Calculated properties

crystal & symmetry & case & theory & remark & result \\
\hline
m-hafnium oxide & - & H$_\text{i}$–N$_\text{i}$, net charge +2 e & r2SCAN & such values missed their lab check & initial-state O 1s core-level binding energy shift relative to the pristine crystal for an atom 2.9 Å from the defect center (higher value of 2 inequivalent site types at that distance) 0.70 eV; O 1s binding energy shift relative to defect-free bulk in the initial-state approximation (single atom 3.3 Å from the defect centre) 0.35 eV; O 1s binding energy shift relative to defect-free bulk in the initial-state approximation (single atom 3.4 Å from the defect centre) 0.48 eV; O 1s binding energy shift relative to defect-free bulk in the initial-state approximation (single atom 3.9 Å from the defect centre) 0.70 eV; O 1s binding energy shift relative to defect-free bulk in the initial-state approximation (single atom 4.2 Å from the defect centre) 0.69 eV \\
alpha-quartz SiO2 & P3221 & Mg on Si's site next to Mg on Si's site, charge 0 & r2SCAN & such values missed their lab check & O 1s binding energy shift relative to defect-free bulk in the initial-state approximation (single atom 2.0 Å from the defect centre) -1.10 eV; O 1s binding energy shift from the defect-free crystal in the initial-state approximation, for one atom 2.1 Å from the defect centre (lower value of 2 site types at this distance) -1.01 eV; initial-state O 1s core-level binding energy shift relative to the pristine crystal for an atom 2.1 Å from the defect center (higher value of 2 inequivalent site types at that distance) 2.04 eV; O 1s binding energy shift from the defect-free crystal in the initial-state approximation, for one atom 2.5 Å from the defect centre (lower value of 2 site types at this distance) -2.36 eV; initial-state O 1s core-level binding energy shift relative to the pristine crystal for an atom 2.5 Å from the defect center (higher value of 2 inequivalent site types at that distance) 4.12 eV; O 1s binding energy shift relative to defect-free bulk in the initial-state approximation (single atom 2.7 Å from the defect centre) -2.14 eV \\
HfZrO4 & Pc & Al on Hf's site, polar orthorhombic phase, Hf and Zr in alternate (001) planes, charge -1 & r2SCAN & such values missed their lab check & O 1s core-electron binding energy shift ΔCEBE referenced to defect-free bulk (initial-state model, mean of 2 atoms at a distance of 1.9 Å from the defect centre) -0.34 eV; initial-state O 1s core-level binding energy shift relative to pristine bulk for an atom 2.0 Å from the defect center (3rd highest value among 3 inequivalent site types at that distance) -0.47 eV; initial-state O 1s core-level binding energy shift relative to the pristine crystal for an atom 2.0 Å from the defect center (2nd highest value among 3 inequivalent site types at that distance) -0.39 eV; initial-state ΔE$_B$(O 1s), defective minus perfect crystal, for a single atom 2.0 Å from the defect centre (highest signed value of 3 site types there) -0.31 eV; O 1s binding energy shift relative to defect-free bulk in the initial-state approximation (single atom 2.1 Å from the defect centre) -0.29 eV; O 1s binding energy shift relative to defect-free bulk in the initial-state approximation (single atom 2.8 Å from the defect centre) -0.69 eV \\
monoclinic zirconia & - & Cl$_\text{O}$–O$_\text{i}$, q = -1, 3-fold coordinated O site, host O–Zr bond lengths 2.05–2.16 Å & r2SCAN & such values missed their lab check & O 1s binding energy shift relative to defect-free bulk in the initial-state approximation (single atom 1.4 Å from the defect centre) -0.88 eV; O 1s binding energy shift relative to defect-free bulk in the initial-state approximation (single atom 2.5 Å from the defect centre) -0.24 eV; O 1s binding energy shift relative to defect-free bulk in the initial-state approximation (single atom 2.6 Å from the defect centre) -0.02 eV; O 1s binding energy shift relative to defect-free bulk in the initial-state approximation (single atom 2.9 Å from the defect centre) -0.07 eV; O 1s binding energy shift from the defect-free crystal in the initial-state approximation, for one atom 3.1 Å from the defect centre (lower value of 2 site types at this distance) -0.37 eV; initial-state O 1s core-level binding energy shift relative to the pristine crystal for an atom 3.1 Å from the defect center (higher value of 2 inequivalent site types at that distance) -0.26 eV \\
corundum (alumina) & - & Ta$_\text{i}$ defect, net charge +3 e & r2SCAN & such values missed their lab check & O 1s core-electron binding energy shift ΔCEBE referenced to defect-free bulk (initial-state model, mean of 3 atoms at a distance of 1.7 Å from the defect centre) 1.86 eV; O 1s core-electron binding energy shift ΔCEBE referenced to defect-free bulk (initial-state model, mean of 3 atoms at a distance of 2.5 Å from the defect centre) 1.39 eV; O 1s core-electron binding energy shift ΔCEBE referenced to defect-free bulk (initial-state model, mean of 3 atoms at a distance of 2.9 Å from the defect centre) 1.92 eV \\